DFT results

r²SCAN predicts that Am2Hf2O7 in Fd-3m has a mean Bader charge on americium atoms of 2.11 e, a mean Bader charge on hafnium atoms of 2.72 e and a mean Bader charge on oxygen atoms of -1.38 e. r²SCAN predicts that tetragonal AlNi14Si in P4/mmm has a mean Bader charge on nickel atoms of -0.18 e, a mean Bader charge on aluminum atoms of 2.08 e and a mean Bader charge on silicon atoms of 0.40 e. r²SCAN gives monoclinic NiMnZr4P2 in Pm a mean Bader charge on zirconium atoms of 1.40 e, a mean Bader charge on manganese atoms of -0.90 e, a mean Bader charge on nickel atoms of -1.30 e and a mean Bader charge on phosphorus atoms of -1.71 e. r2SCAN+U gives MnSb4O12 in P1 a mean Bader charge on manganese atoms of 1.99 e, a mean Bader charge on antimony atoms of 3.12 e and a mean Bader charge on oxygen atoms of -1.21 e. r²SCAN predicts that YZn3P3 in P63/mmc has a mean Bader charge on yttrium atoms of 1.86 e, a mean Bader charge on zinc atoms of 0.67 e and a mean Bader charge on phosphorus atoms of -1.29 e. r²SCAN gives hexagonal InAuSc in P-62c a mean Bader charge on scandium atoms of 1.61 e, a mean Bader charge on gold atoms of -1.65 e and a mean Bader charge on indium atoms of 0.04 e. r²SCAN gives monoclinic TaSc2C3 in C2/m a mean Bader charge on scandium atoms of 1.73 e, a mean Bader charge on tantalum atoms of 2.09 e and a mean Bader charge on carbon atoms of -1.85 e. r²SCAN predicts that monoclinic Zn4CaGe2 in P2/m has a mean Bader charge on calcium atoms of 1.40 e, a mean Bader charge on zinc atoms of 0.07 e and a mean Bader charge on germanium atoms of -0.85 e.